DFT results

Q: What does r2SCAN meta-GGA give for Ti16Ge7C6 [P3m1] (remark: the magnetic order is undecided)?
A: The total magnetic moment per atom is 0.0 μ_B/atom.

Q: What does r2SCAN meta-GGA give for YMgB [P-3m1]?
A: The formation energy is -0.3 eV atom⁻¹.

Q: What does r2SCAN meta-GGA give for WTiGeC [P6_3mc]?
A: The total magnetic moment per atom is 0.0 μ_B/atom.

Q: What does r2SCAN meta-GGA give for MoTiF6 [P2_1/c]?
A: The formation energy is -3.1 eV atom⁻¹.

Task: estimate the HSE06 hybrid DFT result for CrCo3O8H4 [R3].
Answer: theoretical direct band gap 3.19 eV

Task: estimate the r2SCAN+rVV10 result for Na3Mn4AgBi4 [I4mm].
Answer: average volume per atom 25 Å3/atom

Q: What does r2SCAN+rVV10 give for β-BiKSe2?
A: The calculated density is 5.62 g/cm³, the formation energy with respect to competing phases is -66 meV atom⁻¹ and the cohesion energy is 3.15 eV atom⁻¹.

Task: estimate the HSE06 hybrid DFT result for ZnNaP [P4/nmm].
Answer: theoretical band-gap energy 1.8 eV

Task: estimate the r2SCAN meta-GGA result for Ag3K3F13 [P-1].
Answer: formation energy -1.8 eV atom⁻¹

Task: estimate the r2SCAN+U result for ScU3O12H6 [R-3].
Answer: bulk modulus B 58 GPa

Task: estimate the HSE06 hybrid DFT result for Ac2O5NI [P4bm].
Answer: theoretical direct band gap 3.66 eV

Task: estimate the r2SCANh result for SnSr3H2 [Cmcm].
Answer: theoretical band-gap energy 0.8 eV

Q: What does r2SCAN+rVV10 give for KNb3O6 [P6322]?
A: The calculated density is 4.53 g/cm³, the formation energy with respect to competing phases is 117 meV atom⁻¹ and the cohesion energy is 6.45 eV atom⁻¹.

Task: estimate the PET-OMAD, Reuss's bound at 300 K (on a structure that the potential relaxed and DFT didn't) result for Be3V2Si [Cmcm].
Answer: MLFF Reuss bound on the bulk modulus at room temperature 156 GPa

Task: estimate the r2SCAN meta-GGA result for SnTi3 [Pm-3m].
Answer: average volume per atom 18 Å3/atom

Task: estimate the DFT (PBE) result for Sc3Si [Pm-3m].
Answer: average volume per atom 20 Å3/atom